Simulation summary

rock salt AlN with B on 2.08% of the cation sites, stress-free, one quasi-random Al47BN48 cell; DFT-PBEsol (remark: the same calculation in r2SCAN+rVV10 missed its lab check); energy relative to the wurtzite phase: 236.5 meV per formula unit